Computed values

Crystal & Space group & System & Method & Total hafnium spin population [electrons] & Total oxygen spin population [electrons] & Total scandium spin population [electrons] \\
\hline
monoclinic HfO2 & P21/c & Sc on Hf's site next to a vacancy of O, charge 0, spin 1/2, on the O site with 3 Hf at a mean 2.08 Å, about C1 symmetry & HSE06 & 0.52 & 0.32 & 0.15 \\